First-principles data

compound; case; method; remark; result
the reaction CH3* → CH2* + H* on Si-terminated CoSi2(111) precovered with 5.4 CH3 per nm²; 1.12 nm² cell; r²SCAN+rVV10//rev-vdW-DF2; "the same calculation in rev-vdW-DF2 missed its lab check on clean surfaces' barriers; the surface itself rearranges; counts from the reactant's rearranged layer"; "reverse barrier referenced to the products adsorbed separately 0.47 eV; coverage-induced shift of the transition-state energy from its clean-surface value, both relative to the gas phase 0.28 eV"
loss of one I atom from adsorbed CH3CH2I to the Ir(111) surface, leaving C2H5* and I*, at a chlorine precoverage of 7.8 atoms per nm²; 1.03 nm² cell; rev-vdW-DF2; "this method missed its lab check on clean surfaces' barriers; the layer rearranges into a higher form than its reference, and a lower one may exist; the barrier may be too high, as the path starts above the reactants' lowest state; the search may have missed a lower arrangement of the layer; a lower path, on which other bonds change too, may exist"; reverse barrier referenced to the products adsorbed separately 1.83 eV
reaction Ni(CO)* → Ni* + CO* on Ni-terminated δ-Ni2Si(100) (axes b < a < c) precovered with 15.3 Si per nm²; 1.05 nm² cell; RPBE//rev-vdW-DF2; "the surface itself rearranges; the barrier may be far too high, as the path may not begin at the reactant's lowest pose; the top lies below the separated reactants or products"; reverse barrier referenced to the products adsorbed separately -0.05 eV
SiH2I2(ad) → SiH2I(ad) + I(ad) on Ni/Si-terminated NiSi(111) precovered with PF3 at 2.6 × 10¹⁴ cm⁻²; 1.16 nm² cell; r²SCAN+rVV10//rev-vdW-DF2; "the same calculation in rev-vdW-DF2 missed its lab check on clean surfaces' barriers; the layer rearranges into a higher form than its reference, and a lower one may exist"; reverse barrier referenced to the products adsorbed separately 2.42 eV
*SiH3CH3 decomposition to *CH3 + *SiH3 over the Si-terminated (110) facet of Mo3Si already covered by 5.9 I adatoms per nm²; 1.35 nm² cell; r²SCAN+rVV10//rev-vdW-DF2; "the same calculation in rev-vdW-DF2 missed its lab check on clean surfaces' barriers; an adsorbed state may be short-lived; the layer rearranges into a higher form than its reference, and a lower one may exist"; reverse barrier referenced to the products adsorbed separately 0.27 eV
SiH3Cl* → SiH2Cl* + H*, Co/Si-terminated CoSi(100), 1.3 iPr-amd nm⁻² precoverage; 1.56 nm² cell, iPr-amd: N,N'-diisopropylacetamidinate; optB88-vdW//rev-vdW-DF2; the same calculation in rev-vdW-DF2 missed its lab check on clean surfaces' barriers; "reverse barrier referenced to the products adsorbed separately 0.45 eV; apparent activation energy relative to the gas-phase reactant -1.32 eV"
loss of one H atom from adsorbed HCOOH to the Rh(211) surface, leaving HCOO* and H*, at a chlorine precoverage of 5.6 atoms per nm²; 1.07 nm² cell; RPBE//rev-vdW-DF2; -; "reverse barrier referenced to the products adsorbed separately 0.56 eV; coverage-induced shift of the transition-state energy from its clean-surface value, both relative to the gas phase 0.84 eV"
fragmentation of surface-bound Al(CH3)3 into surface-bound Al(CH3)2 and CH3 on NiAl(110) with Al/Ni termination and a pre-existing Ni adlayer of 22.4 atoms nm⁻²; 0.94 nm² cell; rev-vdW-DF2; "this method missed its lab check on clean surfaces' barriers; an adsorbed state may be short-lived; the surface itself rearranges; the program warned about an electronic state; the layer rearranges into a lower form than its reference"; reverse barrier referenced to the products adsorbed separately 0.34 eV
Cl loss from WO2Cl2* to give WO2Cl* and Cl* on the Si-terminated (112) facet of tetragonal-phase WSi2 already carrying 12.9 O adatoms per nm²; 1.24 nm² cell; RPBE//rev-vdW-DF2; "the surface itself rearranges; the layer rearranges into a higher form than its reference, and a lower one may exist; may include a further rebuilding of the surface"; reverse barrier referenced to the products adsorbed separately 1.69 eV
the reaction MoCp(CO)2* → Mo(CO)2* + (Cp)* on Mo(110) precovered with 11.4 O per nm²; 1.75 nm² cell; r²SCAN+rVV10//rev-vdW-DF2; "the same calculation in rev-vdW-DF2 missed its lab check on clean surfaces' barriers; the layer rearranges into a higher form than its reference, and a lower one may exist; the layer has a lower arrangement that the search missed; the barrier may be far too high, as the path may not begin at the reactant's lowest pose; the surface itself rearranges; the saddle is mainly another motion than the bond's breaking"; reverse barrier referenced to the products adsorbed separately 1.61 eV
reaction Si2H6* → 2 SiH3* on Ru/Si-terminated CsCl-type RuSi(110) precovered with 2.1 tmm per nm²; 0.97 nm² cell, tmm: trimethylenemethane; r²SCAN+rVV10//rev-vdW-DF2; the same calculation in rev-vdW-DF2 missed its lab check on clean surfaces' barriers; "reverse barrier referenced to the products adsorbed separately 1.45 eV; apparent activation energy relative to the gas-phase reactant -1.94 eV; coverage-induced shift of the transition-state energy from its clean-surface value, both relative to the gas phase 0.12 eV"
the reaction N2O* → NO* + N* on Ru(0001) precovered with 3.1 Me-amd per nm²; 1.59 nm² cell, Me-amd: N,N'-dimethylacetamidinate; rev-vdW-DF2; "this method missed its lab check on clean surfaces' barriers; the layer rearranges into a higher form than its reference, and a lower one may exist"; reverse barrier referenced to the products adsorbed separately 2.49 eV